DFT results

rhombohedral F2HLi (R-3m, rhombohedral), -1% biaxial strain in the (0001) plane
functional: PET-OMat-S (machine-learned potential)
energy relative to the unstrained cell: 0.477 meV/atom
mean in-plane stress, positive in tension: -0.906 GPa

tetragonal C2NNbTi2 (I4mm, tetragonal), -3% uniaxial strain along [100]
functional: PET-OMAD-S (machine-learned potential)
energy relative to the unstrained cell: 12.29 meV/atom
uniaxial stress, positive in tension: -13.14 GPa

orthorhombic Mn-Fe compound MnFe3 (Pmm2, orthorhombic), +0.8% biaxial strain in the (010) plane
functional: MEAM (force field)
energy relative to the unstrained cell: 1.174 meV/atom
mean in-plane stress, positive in tension: 1.948 GPa

trigonal Ge4SiSn3 (P3m1, trigonal), +1.5% biaxial strain in the (0001) plane, other dimensions held
functional: PET-MAD-S 1.6 (machine-learned potential)
energy relative to the unstrained cell: 4.840 meV/atom
mean in-plane stress, positive in tension: 1.847 GPa

monoclinic indium gallium arsenide In5GaAs6 (Cm, monoclinic), +2.4% biaxial strain in the (001) plane
functional: DFT (r2SCAN)
energy relative to the unstrained cell: 11.60 meV/atom
mean in-plane stress, positive in tension: 2.766 GPa

cubic spinel cadmium indate, +0.8% biaxial strain in the (001) plane
functional: SevenNet-l3i5 (machine-learned potential)
energy relative to the unstrained cell: 0.807 meV/atom
mean in-plane stress, positive in tension: 1.112 GPa

trigonal Mg3N6Si2Sn (P31m, trigonal), -1% biaxial strain in the (11-20) plane
functional: DFT-PBE
energy relative to the unstrained cell: 2.215 meV/atom
mean in-plane stress, positive in tension: -2.867 GPa

rhombohedral Al2AsSb (R3m, rhombohedral), -2.4% biaxial strain in the (0001) plane
functional: WC
remark: doubtful: it includes the strain energy of another functional's geometry
energy relative to the unstrained cell: 0.728 meV/atom